Calculated properties

| Crystal | Symmetry | Case | Method | Remark | Result |
|---|---|---|---|---|---|
| Np3Se4 | I-43d | - | MVS | - | N(E) within ~0.4 eV of EF 0.448 states/eV per atom; spin polarization near the Fermi level 56.56 %; maximum local spin moment 4.076 Bohr magnetons |
| VAu3 | Pm-3m | spins parallel | DFT-r2SCAN | - | N(E) within ~0.4 eV of EF 0.850 states/eV per atom; spin polarization near the Fermi level 56.79 %; maximum local spin moment 2.735 Bohr magnetons |
| AlCoNiTi | P4/nmm | - | HISS | - | N(E) within ~0.4 eV of EF 0.484 states/eV per atom |
| TaTiW2Co8 | P3m1 | - | DFT-PBEsol | - | N(E) within ~0.4 eV of EF 1.472 states/eV per atom; VRH shear modulus G 120.5 GPa; E_VRH 316.9 GPa; elastic stiffness c11 494.2 GPa; elastic stiffness c12 191.9 GPa; elastic stiffness c13 174.7 GPa |
| Al₃In₃P₅Sb | P3m1 | +3% biaxial strain in the (10-10) plane | TM | - | N(E) within ~0.4 eV of EF 0.103 states/eV per atom |
| CoIr₂Ni₃Pd₂Si₄ | Fmm2 | - | DFT-PBEsol | - | N(E) within ~0.4 eV of EF 0.535 states/eV per atom |
| tetragonal Ba₂Cu₃O₆Y | - | - | SCAN | doubtful | N(E) within ~0.4 eV of EF 0.353 states/eV per atom |
| CrPt₅ | Pm | -1.2% uniaxial strain along [010] | HSE03 | - | N(E) within ~0.4 eV of EF 0.656 states/eV per atom; maximum local spin moment 3.466 Bohr magnetons; strain energy per atom 2.534 meV atom⁻¹; uniaxial stress (+ tensile, − compressive) -4.174 GPa |
| C₆Mo₂NbSi₃ | P3m1 | - | OFR2 | - | N(E) within ~0.4 eV of EF 0.356 states/eV per atom |
| BePbTe₄Tl₂ | Fmm2 | - | DFT-r2SCAN | - | N(E) within ~0.4 eV of EF 0.352 states/eV per atom |
| FeSi5 | I4/mcm | - | MS-PBEl | - | N(E) within ~0.4 eV of EF 0.466 states/eV per atom |
| MgPt₄ZnZr₂ | R3m | R3m order with 25% unlike pairs | DFT-r2SCAN | - | N(E) within ~0.4 eV of EF 0.475 states/eV per atom; total energy minus that of the R3̄m configuration in which 100% of pairs are unlike 60.68 meV atom⁻¹ |
| L12 lanthanum tristannide | - | - | DFT-PBEsol | - | N(E) within ~0.4 eV of EF 0.589 states/eV per atom; maximum zone-centre vibrational frequency of the computational cell 148.5 cm-1 |
| Co₆MnPd₅ | Cmmm | - | DFT-PBEsol | - | N(E) within ~0.4 eV of EF 1.253 states/eV per atom; spin polarization near the Fermi level -54.27 %; maximum local spin moment 3.154 Bohr magnetons |
| Co₂FeNi₉ | P4/mmm | - | PBEsol+SOC | - | N(E) within ~0.4 eV of EF 1.256 states/eV per atom; maximum local spin moment 2.756 Bohr magnetons; largest orbital moment magnitude on any atom 0.103 Bohr magnetons |
| Cd₇S₂Se₂Te₃ | R3̄m | - | DFT-r2SCAN | - | N(E) within ~0.4 eV of EF 0.201 states/eV per atom |
| B₂Fe₅Pb | I4/mcm | - | DFT-PBEsol | - | N(E) within ~0.4 eV of EF 0.891 states/eV per atom; spin polarization near the Fermi level -41.88 %; maximum local spin moment 1.891 Bohr magnetons |
| Co₃GeSi | Cmcm | spins ferromagnetic | WC | - | N(E) within ~0.4 eV of EF 0.759 states/eV per atom; spin polarization near the Fermi level -16.90 %; maximum local spin moment 0.570 Bohr magnetons |
| BiIn₂Ni₃ | P6₃/mmc | - | DFT-PBEsol | - | N(E) within ~0.4 eV of EF 0.540 states/eV per atom; ΔE vs. P6̄m2 order 7.587 meV atom⁻¹ |
| Hf₃Se₉TeTi₂ | P3m1 | -3% uniaxial strain along [11-20] | rev-vdW-DF2 | doubtful: the average over energy may be far from the value at the Fermi level itself, and can even change the other way | N(E) within ~0.4 eV of EF 0.276 states/eV per atom |
| K₂PRb | Pm3̄m | - | DFT-HSE06 | - | N(E) within ~0.4 eV of EF 0.385 states/eV per atom |
| Al₄LaOs | Pmma | -1.2% biaxial strain in the (010) plane | DFT-HSE06 | - | N(E) within ~0.4 eV of EF 0.321 states/eV per atom |
| As₃InTi₄ | P6₃/mmc | +2% biaxial strain in the (11-20) plane | DFT-r2SCAN | - | N(E) within ~0.4 eV of EF 0.656 states/eV per atom; strain energy per atom 7.609 meV atom⁻¹; average of the two in-plane principal stresses (tension taken as positive) 3.445 GPa |
| NbS₂Se₆Sn₃ | P2/m | -0.5% uniaxial strain along [001] | rev-vdW-DF2 | - | N(E) within ~0.4 eV of EF 0.297 states/eV per atom; strain energy per atom 0.198 meV atom⁻¹; uniaxial stress (+ tensile, − compressive) -0.457 GPa |
| FeB-type hafnium monosilicide | Pnma | - | DFT-r2SCAN | - | N(E) within ~0.4 eV of EF 0.252 states/eV per atom; VRH shear modulus G 102.8 GPa; E_VRH 253.8 GPa; VRH Poisson's ratio 0.234; longitudinal sound velocity vl (polycrystalline) 5.407 km/s; vt (polycrystal) 3.185 km/s |
| As₂GaIn₅Sb₄ | Pm | -0.5% uniaxial strain along [010] | OFR2 | doubtful | N(E) within ~0.4 eV of EF 0.478 states/eV per atom |
| Ba₅C₆Y | C2/m | - | DFT-PBEsol | - | N(E) within ~0.4 eV of EF 1.137 states/eV per atom |
| GeNi₃Ru₃Si₅ | P4mm | - | HSEsol | - | N(E) within ~0.4 eV of EF 0.280 states/eV per atom |
| HfSTe₇Zr₃ | P3m1 | - | MVS | - | N(E) within ~0.4 eV of EF 0.183 states/eV per atom |
| Fe₂GaInNi₁₂ | I4/mmm | - | DFT-r2SCAN | - | N(E) within ~0.4 eV of EF 0.581 states/eV per atom; spin polarization near the Fermi level -46.17 %; maximum local spin moment 3.132 Bohr magnetons |
| Ta2MnS2Se4 | P3m1 | spins alternating (10-10) planes | rev-vdW-DF2 | - | N(E) within ~0.4 eV of EF 0.523 states/eV per atom; maximum local spin moment 2.728 Bohr magnetons; E − EFM (FM-initialized reference) -309.0 meV per Mn atom |
| Pd₂PuSi₂ | I4/mmm | +0.8% biaxial strain in the (110) plane | LDA+SOC | - | N(E) within ~0.4 eV of EF 1.381 states/eV per atom; maximum local spin moment 4.439 Bohr magnetons; largest orbital moment magnitude on any atom 2.785 Bohr magnetons |